compound; symmetry; system; theory; energy relative to the R3m phase [meV per atom]
4H-SiC; P63mc; started as P63mc (form 1); PBEsol; -0.34